Simulation summary

When Wᵢ in In₄AsP₃ (space group P4̄3m) (an ordered alloy) is calculated with r²SCAN+rVV10, the nearest-neighbour W–P distance, charge state +3 is 2.41 angstrom and the nearest-neighbour W–P distance, charge state 0 is 2.41 angstrom.